{"compound": "h-BN", "space_group": "P63/mmc", "system": "C on B's site next to Mg on B's site, at the measured lattice, charge +1, spin 1/2, about C1 symmetry, nucleus: N with 2 B at 1.42 to 1.43 Å and 1 Mg at 1.97 Å, with the most spin", "method": "PBEsol on HSE06 geometries", "isotropic ¹⁴N hfcc [MHz]": 30.4, "dipolar hyperfine coupling T of ¹⁴N (A∥ = A_iso + 2T) [MHz]": 22.7, "¹⁴N nuclear quadrupole coupling constant [MHz]": 2.24, "Voronoi spin population of the atom [electrons]": 0.446}